{"formula": "HfSn3S4Se4", "sg": "No. 156", "xc": "LDA", "remark": "doubtful", "directional harmonic mean hole mass ⟨1/m_h*⟩⁻¹ [m₀]": 0.500}
{"formula": "SrMgPCl", "sg": "No. 156", "xc": "LDA", "directional harmonic mean hole mass ⟨1/m_h*⟩⁻¹ [m₀]": 0.553}
{"formula": "ThTeF2", "sg": "No. 59", "xc": "PBEsol", "remark": "doubtful", "directional harmonic mean hole mass ⟨1/m_h*⟩⁻¹ [m₀]": 0.478}
{"formula": "sodium silver gold carbide Na3AgAu2C6", "sg": "No. 12", "xc": "r²SCAN", "directional harmonic mean hole mass ⟨1/m_h*⟩⁻¹ [m₀]": 0.863, "Γ-point frequency of the computational cell's topmost phonon branch [cm^-1]": 2030, "mixing energy relative to NaAgC2 and NaAuC2 in the P4/mmm structure [meV per atom]": -2.418}
{"formula": "LiRhS2", "sg": "P-3m1", "xc": "r²SCAN", "directional harmonic mean hole mass ⟨1/m_h*⟩⁻¹ [m₀]": 1.240}
{"formula": "CsBrF2", "sg": "No. 166", "xc": "r²SCAN", "directional harmonic mean hole mass ⟨1/m_h*⟩⁻¹ [m₀]": 2.533}
{"formula": "Sr2SnS3Se", "sg": "No. 40", "xc": "r²SCAN", "directional harmonic mean hole mass ⟨1/m_h*⟩⁻¹ [m₀]": 1.617}
{"formula": "Cs4RbCuO2Se", "sg": "No. 123", "xc": "PBEsol", "remark": "doubtful", "directional harmonic mean hole mass ⟨1/m_h*⟩⁻¹ [m₀]": 2.089}